With MACE-MPA-0 (machine-learned potential), we obtain for monoclinic Hf2SnGeSi2N8 (space group Pm) (remark: doubtful: the cell and its end members may not have kept one structure) a Sn3GeSi2N8–Hf3GeSi2N8 mixing energy (Pm endmembers as reference) of 0.357 meV atom⁻¹.